DFT results

LAK with a full core hole on r²SCAN geometries gives an O atom (neighbours Zn at 1.96 Å (which has 4 O), Zn at 2.08 Å (4 O), Zn at 2.11 Å (4 O), In at 2.14 Å (5 O)) in amorphous InGaZnO<sub>4</sub> with a low mass density of 5.24 g cm⁻³ (defect-free, quenched sample 4, 1 eV broadening, energy scale calibrated to ZnO's measured peak) (remark: such values missed their lab check; a learned potential made the glass) an onset of the O K-edge absorption (where the cross-section reaches 0.25 Mb) of 531.60 eV, a centroid of the O K-edge absorption (over 528 to 548 eV) of 538.17 eV, a peak energy of the O K-edge absorption (1st of 2 peaks) of 533.9 eV and a peak energy of the O K-edge absorption (2nd of 2 peaks) of 544.1 eV.